Simulation summary

Ca4Bi4WO13 (P4/m) by DFT-HSE06 → calculated E_gap 2.59 eV
Ag4AuGa3(SO4)8 (C2/m) by DFT-r2SCAN → calculated E_gap 0.53 eV
ZrTiSi (I4/mmm) by DFT-PBEsol → calculated E_gap 0.00 eV
Ba24CuHf5O36 (P-1) by r²SCAN0 → calculated E_gap 2.07 eV